Simulation summary

At the PBEsol level, GaAlBNAs2 (Cm) shows a mean distance from B to its nearest neighbour of 1.786 Å and a mean distance from Al to its nearest neighbour of 2.109 Å.
According to PBEsol, Mg2B3 (C2/m) has a mean distance from B to its nearest neighbour of 1.568 Å.